ωB97X-D3(BJ) run on product complex of the gas-phase ligand exchange Ti(CH3CH(CH3)O)4 + Si2H6 → TiH(CH3CH(CH3)O)3 + CH3CH(CH3)OSiH2SiH3, spin-zero state finished: interatomic distance R(Ti-O) for the bond cleaved during the reaction = 2.14 angstrom, Mayer bond order (MBO) of the Ti–O bond cleaved during the reaction = 0.29, interatomic distance R(Si-H) for the bond cleaved during the reaction = 2.08 angstrom, Mayer bond order (MBO) of the Si–H bond cleaved during the reaction = 0.18, Ti–H separation for the bond created by the reaction = 1.75 angstrom, Mayer bond order of the Ti–H bond formed in the reaction = 0.72